DFT results

| compound | space group | theory | V/N [Å³ per atom] |
|---|---|---|---|
| LaO8RuSr3Zn | No. 38 | HSE06 | 13.8 |